[revPBE] rock-salt NSc (space group Fm-3m), +2.4% (001) biaxial strain: lowest optical phonon at the zone centre (negative if imaginary) = 191.5 cm⁻¹
[DFT-LDA] orthorhombic MoNb (space group Cmmm), biaxially strained by -3% in the (001) plane, cell otherwise fixed: mean distance to the nearest neighbour = 2.677 Å, shortest distance from Nb to its first shell of neighbours = 2.677 Å, longest distance from Nb to its first shell of neighbours = 2.712 Å
[PBE+D3(BJ)] monoclinic ordered WSe1.75Te0.25 (space group Cm): lattice constant a = 26.54 Å, lattice constant b = 3.308 Å, lattice constant c = 5.723 Å, density = 9.584 g/cm³, mean distance to the nearest neighbour = 2.551 Å, β of the conventional cell = 102.4 °
[GW (G₀W₀@LDA)] zincite (OZn), uniaxial ε_[0001] = +1%, ε_⊥ = 0: computed band gap = 2.14 eV [experiment: unstrained OZn (wurtzite, P63mc): band gap = 3.37 eV]
[r²SCAN] monoclinic Ag10Cu2SbSn3 (space group Pm), +0.8% uniaxial deformation along [010]: volume = 18.2 Å³ per atom
[PET-OMAD-S (machine-learned potential)] GaIn3N4 (space group P-43m): bulk modulus = 141 GPa
[DFT-LDA] rhombohedral N4Nb3Zr (space group R-3m), under an applied pressure of 2 GPa: computed band gap = 0.00 eV
[SevenNet-0 (machine-learned potential)] rhombohedral As2Cl12Cs4Mg (space group R-3m) (remark: without LO-TO splitting): highest zone-center phonon frequency = 292 cm⁻¹